Computed values

LiMnF$_3$ (R$\bar{3}$c, no. 167) / DFT (PBE) (remark: not the ground state) / V/N 12.2 Å3/atom